Calculated properties

DFT-r2SCAN run on Si: silicon with 1 C, 2 O and 2 H added, structure 0cd91a finished: total energy change from the initial state = -8.64 eV